Computed values

When sodium gallium silicide (NaGaSi) (space group P6₃/mmc, #194) is calculated with DFT (r2SCAN), the formation energy per atom is -0.14 eV/atom. We ran RPA@PBEsol on intermetallic WRu₂Ni (space group I4/mmm, #139) (remark: doubtful: it includes the strain energy of another functional's geometry) and found that its formation energy per atom is 0.06 eV/atom. We ran r²SCAN+rVV10 on Ta3NbCr8 (space group P-4m2) (remark: doubtful: it includes the strain energy of another functional's geometry) and found that its formation energy per atom is 0.08 eV/atom. When cesium rubidium telluride (CsRb₃Te₄) (space group Pm, #6) is calculated with DFT (r2SCAN), the formation energy per atom is -1.04 eV/atom. We ran MS-B86bl on hafnium tin sulfide (HfSnS₄) (space group Pnc2, #30) and found that its formation energy per atom is -0.75 eV/atom. We ran DFT (PBEsol) on barium strontium silver phosphide (BaSrAg₂P₂) (space group P3̄m1, #164) and found that its formation energy per atom is -0.79 eV/atom. When Cu2Hg2In2Te3S3 (space group P1) is calculated with PBEsol+D3(BJ) (remark: doubtful: it includes the strain energy of another functional's geometry), the formation energy per atom is -0.23 eV/atom. We ran hybrid DFT (HSE06) on intermetallic LaAg₄Al₂ (space group I4/mmm, #139) and found that its formation energy per atom is -0.28 eV/atom. We ran rev-vdW-DF2 on calcium scandium antimonide (CaScSb) (space group P4/nmm, #129) (remark: doubtful: it includes the strain energy of another functional's geometry) and found that its formation energy per atom is -0.83 eV/atom. We ran optPBE-vdW on magnesium gold selenide (MgAu₂Se₄) (space group I4₁/a, #88) (remark: doubtful: it includes the strain energy of another functional's geometry) and found that its formation energy per atom is -0.37 eV/atom. When gallium scandium oxide (Ga₃ScO₆) (space group R3̄, #148) is calculated with DFT (r2SCAN), the formation energy per atom is -2.38 eV/atom. When intermetallic Ta₃Mo₂Rh (space group P4/mmm, #123) is calculated with DFT (PBEsol), the formation energy per atom is -0.28 eV/atom. We ran rVV10 on Ti₂Hf₂SSe₇ (space group P3m1, #156) and found that its formation energy per atom is -1.22 eV/atom. When Th2NPO (space group P3m1) is calculated with LAK (remark: doubtful: it includes the strain energy of another functional's geometry), the formation energy per atom is -2.65 eV/atom. We ran WC on Mg₂SeTe (space group R3̄m, #166) and found that its formation energy per atom is -1.08 eV/atom. When tantalum nickel silicide (TaNiSi) (space group F4̄3m, #216) is calculated with DFT (r2SCAN), the formation energy per atom is -0.36 eV/atom. When calcium nickel copper silicide (CaNiCuSi) (space group P6̄m2, #187) is calculated with rev-vdW-DF2 (remark: doubtful: it includes the strain energy of another functional's geometry), the formation energy per atom is -0.43 eV/atom. When PtSn₂SSe₅ (space group P3m1, #156) is calculated with rVV10, the formation energy per atom is -0.32 eV/atom. We ran DFT (r2SCAN) on intermetallic Zr₂TiGa (space group P4/mmm, #123) and found that its formation energy per atom is -0.33 eV/atom. We ran DFT (PBEsol) on intermetallic Ca₂Pt₅AuAl₄ (space group Cmmm, #65) and found that its formation energy per atom is -0.95 eV/atom. When intermetallic AgAlIn₂ (space group Amm2, #38) is calculated with PET-OMat-S (machine-learned potential), the formation energy per atom is 0.05 eV/atom. When intermetallic ScHgGaAl (space group Pmmm, #47) is calculated with AM05, the formation energy per atom is -0.44 eV/atom. When InHI (space group Immm, #71) is calculated with DFT (PBEsol), the formation energy per atom is -0.34 eV/atom. We ran DFT (PBEsol) on intermetallic CaYPdAg (space group F4̄3m, #216) and found that its formation energy per atom is -0.51 eV/atom. When intermetallic Ca₂PtPd (space group Fm3̄m, #225) is calculated with DFT (r2SCAN), the formation energy per atom is -0.82 eV/atom. We ran LAK on CuAl2Se4 (space group P-42m) (remark: doubtful: it includes the strain energy of another functional's geometry) and found that its formation energy per atom is -0.72 eV/atom. We ran hybrid DFT (HSE06) on magnesium gallium oxide (Mg₂Ga₂O₅) (space group R3m, #160) (remark: doubtful: it includes the strain energy of another functional's geometry) and found that its formation energy per atom is -2.25 eV/atom. We ran MACE-MPA-0 (machine-learned potential) on Pt₂Ti₂GeSi (space group R3m, #160) and found that its formation energy per atom is -0.91 eV/atom. We ran r²SCAN+SOC on Sn₂CSi (space group P6̄m2, #187) and found that its formation energy per atom is 0.67 eV/atom. We ran SevenNet-l3i5 (machine-learned potential) on Mg2GeO4 (space group Imma) and found that its formation energy per atom is -2.33 eV/atom. When ZrVAs (space group I4/mmm) is calculated with r²SCAN+D3(BJ)-ATM, the formation energy per atom is -1.00 eV/atom. We ran DFT (r2SCAN) on LiRb₅SOTe (space group P4mm, #99) and found that its formation energy per atom is -1.23 eV/atom.